Simulation summary

With r²SCAN on r²SCAN+rVV10 geometries, we obtain for a surface Ru atom (bonded to 9 Ru, and to N of the adsorbate; 0.1 Å above the adsorbate-free surface's top heavy atom) beside intact adsorbed HNEtMe on bare (0001)-oriented ruthenium surface (surface concentration Γ = 0.99 nm⁻²) a ground-state Bader charge of Ru of 0.10 e and a final-state Bader charge of Ru, including the core-hole charge of -0.18 e.